Calculated properties

When NaYTe2 (space group R-3m) is calculated with r²SCAN, averaged at 300 K, the mean hole effective mass mh* is 0.547 m_e.
When monoclinic In5Te6Cl3 (space group Pm) is calculated with r²SCAN+rVV10, averaged at 300 K, the mean hole effective mass mh* is 0.95 m_e.